First-principles data

* HfSnO4 (P21/m), +1% biaxial strain parallel to (010), zero out-of-plane strain: PET-OMat-S (machine-learned potential) E_strain 2.256 meV atom⁻¹, mean biaxial stress (tension positive) 2.945 GPa
* CsGaTe2 (C2/c), -3% biaxial strain parallel to (010), zero out-of-plane strain: PET-MAD-S 1.6 (machine-learned potential) E_strain 10.84 meV atom⁻¹, mean biaxial stress (tension positive) -1.566 GPa
* ordered In0.5Ga0.5Sb (P3m1), +2% biaxial strain parallel to (0001), zero out-of-plane strain: WC E_strain 8.359 meV atom⁻¹, mean biaxial stress (tension positive) 2.002 GPa
* ordered Si0.5Ge0.5 (Cm), uniaxially strained by -1.5% along [100]: PET-OMat-S (machine-learned potential) E_strain 2.038 meV atom⁻¹, uniaxial stress σ (positive in tension) -1.977 GPa
* HfF2I2 (Cmmm), uniaxially strained by +0.8% along [100]: PBE+D3(BJ) E_strain 0.719 meV atom⁻¹, uniaxial stress σ (positive in tension) 1.058 GPa
* Hg6ZnSeTe6 (R3m), uniaxially strained by +2% along [0001]: PET-OMAD-S (machine-learned potential) E_strain 2.346 meV atom⁻¹, uniaxial stress σ (positive in tension) 1.123 GPa
* Fe7Co (P2/m), -0.8% biaxial strain in the (100) plane: MACE-MPA-0 (machine-learned potential) E_strain 2.035 meV atom⁻¹, mean biaxial stress (tension positive) -3.449 GPa
* Zn2GeSiN4 (P21), +4.5% [001]/[010] shear strain: MACE-MPA-0 (machine-learned potential) E_strain 6.467 meV atom⁻¹, shear stress component 4.094 GPa
* LiIrGa2 (Fm-3m), -3% (001) biaxial strain: GGA-PBEsol (remark: doubtful) E_strain 4.201 meV atom⁻¹
* Ge3N4 (P31c), -1.5% biaxial strain in the (11-20) plane: CHGNet 0.3.0 (machine-learned potential) E_strain 3.627 meV atom⁻¹, mean biaxial stress (tension positive) -3.112 GPa
* SnPbSi2Ge4 (I-4), -2% (001) biaxial strain: GGA-PBE E_strain 6.652 meV atom⁻¹, mean biaxial stress (tension positive) -2.082 GPa
* wurtzite boron nitride, +3% biaxial strain parallel to (0001), zero out-of-plane strain: PET-MAD-S 1.6 (machine-learned potential) E_strain 31.87 meV atom⁻¹, mean biaxial stress (tension positive) 27.04 GPa
* SnSi2O6 (C2/c), +1% biaxial strain in the (100) plane: rigid-ion Morse (force field) E_strain 2.065 meV atom⁻¹, mean biaxial stress (tension positive) 2.691 GPa
* BaAgAs (P63/mmc), uniaxially strained by -0.75% along [0001]: TPSS E_strain 0.284 meV atom⁻¹, uniaxial stress σ (positive in tension) -0.387 GPa
* ZnSiN2 (zinc silicon nitride) (R-3m), -2% (0001) biaxial strain: GGA-PBE E_strain 14.01 meV atom⁻¹, mean biaxial stress (tension positive) -13.05 GPa
* BaSrHf2O6 (I-42m), +2% biaxial strain in the (110) plane, other dimensions held: PET-OMAD-S (machine-learned potential) E_strain 13.26 meV atom⁻¹, mean biaxial stress (tension positive) 7.274 GPa